| compound | theory | remark | energy relative to the bulk wurtzite (P63mc) phase [meV per cation] |
|---|---|---|---|
| bulk body-centred tetragonal (P42/mnm) GaN | one-shot HSE06 on r²SCAN+rVV10 orbitals and geometries | not checked against measurements | 104.0 |